DFT results

W<sub>4</sub>S<sub>7</sub>Te (#156), bromine dopant on a sulfur site (BrS) (site 2 of 7), on 1 of 21 sublattice sites by PBE+D3(BJ) → substitution energy 2.0 eV
covellite CuS (#194), nitrogen dopant on a sulfur site (NS) (4-fold site), doped with 5.56% nitrogen by RPBE → density of states within about 0.4 eV of the Fermi energy 0.331 states/eV per atom
B20 MnSi (#198) by r2SCAN+rVV10 → magnetic moment per atom 1.0 μB per atom; vs measured: saturation moment per atom = 0.2 μB (magnetization measurement)
zinc-blende SiGe (F-43m), (110) surface, 9.9 Å film, hydrogen-capped by PBE → ionization energy 4.6 eV
PdTa<sub>2</sub>S<sub>4</sub>TeSe (#8) by LAK (remark: doubtful: it includes the strain energy of another functional's geometry) → ΔH<sub>mix</sub> relative to PdTa<sub>2</sub>S<sub>4</sub>Se<sub>2</sub> (Cm) and PdTa<sub>2</sub>S<sub>4</sub>Te<sub>2</sub> (Cm) -8.328 meV atom⁻¹
In<sub>6</sub>P<sub>4</sub>SbAs (#21) by PBEsol → G<sub>H</sub> 27.84 GPa, Young's modulus E in the Hill approximation 72.18 GPa, Γ-point frequency of the computational cell's topmost phonon branch 315.7 cm^-1, ΔH<sub>mix</sub> relative to In<sub>3</sub>P<sub>2</sub>As (I-4m2) and In<sub>3</sub>P<sub>2</sub>Sb (I-4m2) 2.379 meV atom⁻¹, Poisson's ratio from the Hill-averaged bulk and shear moduli 0.297, Vickers hardness (empirical model) 4.203 GPa
AlGa<sub>3</sub>Te<sub>2</sub>Se<sub>2</sub> (#156) by PET-OMat-S+D3(BJ) (machine-learned potential) → V/N 27 A^3/atom
Ta<sub>2</sub>Nb<sub>3</sub>VN<sub>6</sub> (#143) by MACE-MPA-0 (machine-learned potential) → G<sub>H</sub> 82.24 GPa, Young's modulus E in the Hill approximation 223.2 GPa, Γ-point frequency of the computational cell's topmost phonon branch 552.9 cm^-1, ΔH<sub>mix</sub> relative to Ta<sub>5</sub>VN<sub>6</sub> (P-6) and Nb<sub>5</sub>VN<sub>6</sub> (P-6) -0.356 meV atom⁻¹, Poisson's ratio from the Hill-averaged bulk and shear moduli 0.357, aggregate compressional wave velocity V<sub>P</sub> 6.191 km s⁻¹
SnGeO<sub>4</sub> (#65), nitrogen dopant on an oxygen site (NO) (next to 1 Ge and 2 Sn), on 1 of 16 sublattice sites by PBEsol+D3(BJ) → total spin magnetic moment of the cell 1 Bohr magnetons, largest local magnetic moment (spin contribution) 0.292 Bohr magnetons
wurtzite SiC, neutral hydrogen in an interstitial position (H<sub>i</sub>), 48-atom host supercell, Si-rich regime by revTPSS (remark: doubtful: it includes the strain energy of another functional's geometry) → defect formation energy 2.7 eV
karelianite (V<sub>2</sub>O<sub>3</sub>), (0001) face, 4.7-Å-thick slab by PBEsol → magnetic moment per atom 0.8 μB per atom
TiMoC (#156), neutral molybdenum self-interstitial (Mo<sub>i</sub>), 27-site supercell, all Δμ = 0 relative to the elemental phases by PET-OMAD-S (machine-learned potential) → defect formation energy 6.0 eV